First-principles data

CdCuMgSe4Zn (I-4, no. 82) by PBEsol => mean atomic volume 23.9 A^3/atom
ordered Cd0.5Hg0.5Se0.5Te0.5 (R3m, no. 160) by HSE06 => mean atomic volume 32.2 A^3/atom